Task: estimate the TASK result for V_O with 2 Al replacing 2 adjacent Hf near the a-HfO2/a-InGaZnO4 interface (5.7 Å from interface 1 on the amorphous HfO2 side) (remark: one site in one model; the glass itself may hold the carrier; the defect moves or rebonds away from this site; includes a wider rearrangement of the stack; involves a charge at which the stack's own anions bond to each other; the same calculation in HSE06 missed its lab check).
Answer: thermodynamic charge-state transition energy (+4/+3) measured from the valence band top of amorphous InGaZnO4 0.35 eV

Task: estimate the r2SCAN meta-GGA result for V_O + N near the interface of a-Al2O3 on a-InGaZnO4 (6.4 Å from interface 1 on the amorphous InGaZnO4 side) (remark: one site in one model; the glass itself may hold the carrier; the passivant doesn't stay bonded at the defect; includes a wider rearrangement of the stack; an unsure charge correction; its depth differs with its charge; the same calculation in HSE06 missed its lab check).
Answer: thermodynamic charge-state transition energy (+5/+3) measured from the valence band top of amorphous InGaZnO4 0.34 eV

Task: estimate the r2SCAN meta-GGA result for near-interfacial O_i defect in an a-SiO2/a-InGaZnO4 stack (position 5.1 Å into a-InGaZnO4 from interface 1, 1 O nearest neighbours at charge +2, 1 Ga + 1 In + 1 Zn nearest neighbours at charge 0) (remark: one site in one model; a metastable level in HSE06; the glass itself may hold the carrier; includes a wider rearrangement of the stack; the defect moves or rebonds away from this site; its depth differs with its charge; the same calculation in HSE06 missed its lab check).
Answer: thermodynamic charge-state transition energy (+1/0) measured from the valence band top of amorphous InGaZnO4 0.46 eV